{"compound": "monoclinic HfO2", "system": "W-Lu pair (W_Hf–Lu_Hf), in its lowest form at each charge", "method": "HSE06", "remark": "not checked against measurements", "ΔV_rel (q = -1, EF = EV) [Å3]": 2.6, "relaxation volume ΔV_rel of the -1 charge state, Fermi energy at the conduction band edge [Å3]": 2.5}
{"compound": "cubic ZnTe", "system": "Zn vacancy defect, in its lowest form at each charge", "method": "DD-r2SCAN", "remark": "not checked against measurements", "ΔV_rel (q = -2, EF = EV) [Å3]": -16.5, "relaxation volume ΔV_rel of the -2 charge state, Fermi energy at the conduction band edge [Å3]": -50.3, "dE_f/dε_∥ ((001) biaxial strain, tension positive, charge state -2, EF = E_VBM) [meV/%]": 48, "rate of change of formation energy with axial tensile strain, stress applied along [110] only, charge -2, electron chemical potential at the valence band maximum [meV/%]": 24}
{"compound": "fluorite CaF2", "system": "Be interstitial defect, in the lowest form on its migration path", "method": "r2SCAN", "remark": "a rival form or path lies close; not checked against measurements", "ΔV_rel (q = +2, EF = EV) [Å3]": 22.4, "relaxation volume ΔV_rel of the +2 charge state, Fermi energy at the conduction band edge [Å3]": 43.9}
{"compound": "ordered Hf0.5Zr0.5O2", "space_group": "Pc", "system": "H-Ga pair (H_i–Ga_Hf), an ordered alloy, in its lowest form at each charge", "method": "r2SCAN", "remark": "not checked against measurements", "relaxation volume of the defect with charge 0 [Å3]": 1.2, "dE_f/dε for biaxial strain in the (001) plane, tension positive, q = 0 [meV/%]": 1, "dE_f/dε (uniaxial stress ∥ [100], tensile ε > 0, q = 0) [meV/%]": -58}
{"compound": "Al5W", "space_group": "P6322", "system": "vacancy-O pair (Vac_Al–O_i), vacancy on the 2d Al site, in a hole beside the vacant site", "method": "r2SCAN", "remark": "probably only metastable against splitting into two defects", "defect relaxation volume (216-site supercell) [Å3]": 5.8, "separation between the defect atom and its nearest Al neighbour [angstrom]": 1.77, "separation between the O defect and the vacancy center [angstrom]": 2.20}
{"compound": "bixbyite In2O3", "space_group": "Ia-3", "system": "Zn on In's site next to interstitial H, in its lowest form at each charge", "method": "DD-r2SCAN", "remark": "not checked against measurements", "relaxation volume of the defect with charge 0 [Å3]": -1.6, "lowest (most negative or least positive) strain derivative of the formation energy among defect orientations, (001) biaxial tension, q = 0 [meV/%]": -13, "max. slope of formation energy vs. (001) biaxial tensile strain across orientational variants of the defect, charge 0 [meV/%]": 75, "strain sensitivity of the defect formation energy under [110] uniaxial tensile stress, signed minimum over orientations (q = 0) [meV/%]": -15, "highest slope of formation energy vs. tensile strain among defect orientations, uniaxial stress along [110], charge 0 [meV/%]": 39}
{"compound": "hexagonal La2O3", "space_group": "P-3m1", "system": "O-Ge pair (O_i–Ge_La), in its lowest form at each charge", "method": "DD-r2SCAN", "remark": "the pair may not be bound; not checked against measurements", "ΔV_rel (q = +1, EF = EV) [Å3]": -0.7, "relaxation volume ΔV_rel of the +1 charge state, Fermi energy at the conduction band edge [Å3]": -0.2, "dE_f/dε_∥ ((001) biaxial strain, tension positive, charge state +1, EF = E_VBM) [meV/%]": 225, "dE_f/dε for uniaxial stress ∥ [100] (ε > 0 in tension, q = +1, EF = E_VBM, min. over orientations) [meV/%]": -36, "maximum strain derivative of the defect formation energy over orientations, uniaxial tension along [100], charge state +1, Fermi level at the VBM [meV/%]": 84}
{"compound": "Ni2Si", "space_group": "Pnma", "system": "bound S–vacancy pair, with the vacancy on the Si site,, S next to 9 Ni", "method": "r2SCAN", "remark": "rough, from a coarse k-mesh", "trace of the relaxation volume tensor [Å3]": 1.9}
{"compound": "beta-Si3N4", "system": "Ti-C pair (Ti_Si–C_Si), in its lowest form at each charge", "method": "HSE06", "remark": "not checked against measurements", "ΔV_rel (q = +1, EF = EV) [Å3]": 2.0, "relaxation volume ΔV_rel of the +1 charge state, Fermi energy at the conduction band edge [Å3]": 4.2}
{"compound": "beta-Ga2O3", "system": "H-Ca pair (H_i–Ca_Ga), in its lowest form at each charge", "method": "DD-r2SCAN", "remark": "not checked against measurements", "ΔV_rel (q = +1, EF = EV) [Å3]": 14.1, "relaxation volume ΔV_rel of the +1 charge state, Fermi energy at the conduction band edge [Å3]": 21.3}
{"compound": "3C-SiC", "space_group": "F-43m", "system": "B on Si's site next to C on Si's site, in its lowest form at each charge", "method": "r2SCAN", "remark": "the pair may not be bound; not checked against measurements", "ΔV_rel (q = -1, EF = EV) [Å3]": -15.7, "relaxation volume ΔV_rel of the -1 charge state, Fermi energy at the conduction band edge [Å3]": -15.2, "min. slope of formation energy vs. (001) biaxial tensile strain across orientational variants of the defect, q = -1, EF = VBM [meV/%]": 298, "(dE_f/dε_∥)_max over orientations, (001) biaxial strain, tension positive, q = -1, EF = E_VBM [meV/%]": 304, "dE_f/dε for uniaxial stress ∥ [110] (ε > 0 in tension, q = -1, EF = E_VBM, min. over orientations) [meV/%]": 158, "maximum strain derivative of the defect formation energy over orientations, uniaxial tension along [110], charge state -1, Fermi level at the VBM [meV/%]": 163}
{"compound": "wurtzite GaN", "space_group": "P63mc", "system": "Si-Ca pair (Si_Ga–Ca_Ga), in its lowest form at each charge", "method": "HSEsol", "remark": "not checked against measurements", "ΔV_rel (q = +1, EF = EV) [Å3]": 5.6, "relaxation volume ΔV_rel of the +1 charge state, Fermi energy at the conduction band edge [Å3]": 11.5, "dE_f/dε_∥ ((001) biaxial strain, tension positive, charge state +1, EF = E_VBM) [meV/%]": -189, "dE_f/dε for uniaxial stress ∥ [100] (ε > 0 in tension, q = +1, EF = E_VBM, min. over orientations) [meV/%]": -92, "maximum strain derivative of the defect formation energy over orientations, uniaxial tension along [100], charge state +1, Fermi level at the VBM [meV/%]": -46}